DFT results

When ThSiH (Cmcm) is calculated with DFT (r2SCAN), the spectral extent of optical hyperbolicity is 0.00 eV and the mean imaginary dielectric constant ε₂ due to interband transitions at wavelengths of 800 to 2500 nm is 29.
When Ga5As3Se3 (Pmm2) is calculated with r2SCAN+rVV10, the bulk/shear modulus ratio is 1.72, the compressional wave velocity is 4.32 km s⁻¹, the shear-wave speed c_s is 2.47 km s⁻¹, the mean sound velocity v_m is 2.75 km s⁻¹, the θ_D is 285 K and the amorphous limit of the lattice thermal conductivity is 0.63 W/(m·K).
When Ca2MnIr4P3 (P-4m2) is calculated with DFT (r2SCAN), the Ca-3d N(E_F) per eV per Ca atom is 0.26, the Mn-3d N(E_F) per eV per Mn atom is 0.24, the Ir-5d N(E_F) per eV per Ir atom is 0.32 and the P-3p N(E_F) per eV per P atom is 0.33.
We ran DFT (r2SCAN) on Sc3GaO (P63/mmc) and found that its average volume per atom is 17 Å3/atom.
We ran DFT (r2SCAN) on ErPaN2Se (I4mm) and found that its erbium 5d occupation number per atom is 1.6, its occupied Er 5d band centre relative to the VBM is -2.64 eV, its protactinium 6d occupation number per atom is 2.2, its occupied Pa 6d band centre relative to the VBM is -3.45 eV, its protactinium 5f occupation number per atom is 1.6 and its occupied Pa 5f band centre relative to the VBM is -1.65 eV.
We ran DFT (r2SCAN) on Hf2Rh2BiSb (Pm) and found that its hafnium 5d occupation number per atom is 2.9, its occupied Hf 5d band centre relative to the VBM is -2.43 eV, its rhodium 4d occupation number per atom is 8.4, its occupied Rh 4d band centre relative to the VBM is -2.94 eV, its bismuth 6s occupation number per atom is 1.6 and its occupied Bi 6s band centre relative to the VBM is -11.70 eV.
We ran DFT (r2SCAN) on Na4CoIr3S8 (R-3m) and found that its ΔE(VB1–VB2) is 0.16 eV.
When BaMgMnS3 (Cmcm) is calculated with DFT (r2SCAN), the 44 component of the elastic stiffness tensor in Voigt notation is 14.4 GPa, the 55 component of the elastic stiffness tensor in Voigt notation is 34.1 GPa and the 66 component of the elastic stiffness tensor in Voigt notation is 34.4 GPa.